Hf3NiO (Cmcm) was studied in PBEsol, where its bulk modulus B$_0$ equals 180 GPa. Within LDA, USbS (P4/nmm) is found to have an average DOS within approximately ±0.2 eV of the Fermi level of 1.891 states/eV per atom, a spin polarisation near the Fermi level of 80.19 % and a largest on-site spin moment of 1.996 μB.